Computed values

Crystal & Case & Theory & Remark & Mean polar off-centring of tantalum along the a axis [Å] & Average polar displacement of Ta along b [Å] & Mean Ta polar displacement along the c axis [Å] \\
\hline
perovskite KTaO3 & (001) film at +3% biaxial strain, space group Amm2, pseudocubic axes a ≤ b & DFT (LDA) & not checked against measurements & 0.125 & 0.125 & 0.000 \\